DFT results

amorphous phase of In-Ga-Zn-O with 2:3:1 cation stoichiometry, In atom (neighbours O at 2.09, 2.12, 2.15, 2.18, 2.32 and 2.36 Å; nearest metal In at 2.99 Å; 4.01 Å from the defect) at an O vacancy with one H 3.0 Å away (charge 0; as H on metal; the missing O was bonded to 2 In, 1 Ga and 1 Zn; the metals nearest to the vacant site are In at 1.9 Å, In at 2.0 Å, In at 2.6 Å, In at 2.9 Å and In at 3.4 Å) by LAK on r2SCAN geometries (remark: not checked against measurements; a learned potential made the glass; the structure isn't a minimum in HSE06; the isotropic part lacks core polarization; this form is never the stable one in HSE06) -> isotropic ¹¹⁵In hyperfine coupling 51.3 MHz, principal ¹¹⁵In hyperfine value (smallest in size) 50.6 MHz, principal ¹¹⁵In hyperfine value (middle in size) 51.3 MHz, principal ¹¹⁵In hyperfine value (largest in size) 52.1 MHz
amorphous phase of In-Ga-Zn-O with 3:1:1 cation stoichiometry, In atom (neighbours O at 2.02, 2.03, 2.12, 2.15 and 2.44 Å; nearest metal In at 3.17 Å; 4.7 Å from the defect) at an O vacancy holding one H (charge 0; as H on metal; the missing O was bonded to 2 In and 2 Zn; nearest metals Zn at 1.8 Å, In at 2.1 Å, Zn at 2.5 Å, In at 2.5 Å and Zn at 3.7 Å) by LAK on r2SCAN geometries (remark: not checked against measurements; a learned potential made the glass; it may ionize in a larger cell; the isotropic part lacks core polarization; this form is never the stable one in HSE06) -> isotropic ¹¹⁵In hyperfine coupling 100 MHz, principal ¹¹⁵In hyperfine value (smallest in size) 96.0 MHz, principal ¹¹⁵In hyperfine value (middle in size) 97.0 MHz, principal ¹¹⁵In hyperfine value (largest in size) 108 MHz
a-InGaZnO4 at a low density of 5.53 g/cm³, In atom (neighbours O at 2.08, 2.16, 2.17, 2.22, 2.27 and 2.30 Å; nearest metal Zn at 3.01 Å; 4.14 Å from the defect) at an O vacancy with one H 2.1 Å away (charge 0; as H on metal; the missing O was bonded to 2 In and 1 Zn; the metals nearest to the vacant site are In at 2.1 Å, In at 2.1 Å, Zn at 2.4 Å, Zn at 3.6 Å and Zn at 3.6 Å) by HSE06 on r2SCAN geometries (remark: not checked against measurements; a learned potential made the glass; the structure isn't a minimum in HSE06; it may ionize in a larger cell; this method's Ga and In couplings were 30 to 70% too small in two measured radicals; the isotropic part lacks core polarization; this form is never the stable one in HSE06) -> isotropic ¹¹⁵In hyperfine coupling 145 MHz, principal ¹¹⁵In hyperfine value (smallest in size) 141 MHz, principal ¹¹⁵In hyperfine value (middle in size) 142 MHz, principal ¹¹⁵In hyperfine value (largest in size) 152 MHz
amorphous In-Zn oxide (In:Zn = 2:1), In atom (neighbours O at 2.10, 2.11, 2.21, 2.25 and 2.35 Å; nearest metal Zn at 3.09 Å; 2.03 Å from the defect) at an O vacancy with one H 3.6 Å away (charge 0; as H on metal; the missing O was bonded to 3 In; the metals nearest to the vacant site are In at 2.0 Å, In at 2.0 Å, In at 2.7 Å, In at 3.4 Å and In at 3.5 Å) by LAK on r2SCAN geometries (remark: not checked against measurements; a learned potential made the glass; it may ionize in a larger cell; the isotropic part lacks core polarization; this form is never the stable one in HSE06) -> isotropic ¹¹⁵In hyperfine coupling 606 MHz, principal ¹¹⁵In hyperfine value (smallest in size) 575 MHz, principal ¹¹⁵In hyperfine value (middle in size) 578 MHz, principal ¹¹⁵In hyperfine value (largest in size) 665 MHz
amorphous phase of In-Ga-Zn-O with 5:1:6 cation stoichiometry, In atom (neighbours O at 2.08, 2.12, 2.13, 2.15 and 2.17 Å; nearest metal Zn at 3.02 Å; 4.37 Å from the defect) at an O vacancy with one H 2.4 Å away (charge 0; as H on metal; the missing O was bonded to 2 In and 2 Zn; the metals nearest to the vacant site are In at 1.8 Å, In at 2.0 Å, In at 2.5 Å, Zn at 2.5 Å and Zn at 2.8 Å) by HSE06 on r2SCAN geometries (remark: not checked against measurements; a learned potential made the glass; it may ionize in a larger cell; this method's Ga and In couplings were 30 to 70% too small in two measured radicals; the isotropic part lacks core polarization; this form is never the stable one in HSE06) -> isotropic ¹¹⁵In hyperfine coupling 56.4 MHz, principal ¹¹⁵In hyperfine value (smallest in size) 52.9 MHz, principal ¹¹⁵In hyperfine value (middle in size) 53.2 MHz, principal ¹¹⁵In hyperfine value (largest in size) 63.1 MHz
amorphous InGaO_x (In/Ga = 3/1), In atom (neighbours O at 2.08, 2.09, 2.10, 2.14 and 2.20 Å; nearest metal In at 3.16 Å; 4.67 Å from the defect) at an O vacancy (charge +1; the missing O was bonded to 2 In and 1 Ga; nearest metals Ga at 1.7 Å, In at 2.3 Å, In at 2.4 Å, In at 3.1 Å and Ga at 3.5 Å) by LAK on r2SCAN geometries (remark: not checked against measurements; a learned potential made the glass; the isotropic part lacks core polarization; this form is never the stable one in HSE06) -> isotropic ¹¹⁵In hyperfine coupling 42.8 MHz, principal ¹¹⁵In hyperfine value (smallest in size) 40.4 MHz, principal ¹¹⁵In hyperfine value (middle in size) 40.9 MHz, principal ¹¹⁵In hyperfine value (largest in size) 47.2 MHz
amorphous In-Ga-Zn oxide (In:Ga:Zn = 4:1:1), In atom (neighbours O at 2.07, 2.08, 2.16, 2.18, 2.51 and 2.60 Å; nearest metal Zn at 3.01 Å; 6.13 Å from the defect) at an O vacancy holding one H (charge 0; as H on metal; the missing O was bonded to 3 In; nearest metals In at 1.9 Å, In at 2.3 Å, In at 2.8 Å, In at 3.1 Å and Ga at 3.1 Å) by LAK on r2SCAN geometries (remark: not checked against measurements; a learned potential made the glass; the structure isn't a minimum in HSE06; the isotropic part lacks core polarization; this form is never the stable one in HSE06) -> isotropic ¹¹⁵In hyperfine coupling 64.5 MHz, principal ¹¹⁵In hyperfine value (smallest in size) 62.4 MHz, principal ¹¹⁵In hyperfine value (middle in size) 62.8 MHz, principal ¹¹⁵In hyperfine value (largest in size) 68.4 MHz